Formula, Space group, System, Functional, Result
Sc6AsO12, R-3, "(21-31) surface, outermost layer O, subsurface O and 2 O", DFT (r2SCAN), γ_surf 0.83 J m⁻²
Ga3Al2P3S3, Pmm2, "(010) surface, outermost layer S, subsurface Al, from the bulk band edges", hybrid DFT (HSE06), CBM depth below vacuum 4.40 eV